First-principles data

adsorbed O2 on bare W(110) (coverage 0.88 per nm², intact) was studied in RPBE (remark: at best metastable, as a reacted form is lower in r2SCAN+rVV10), where its shortest adsorbate–surface O–W distance equals 1.84 angstrom.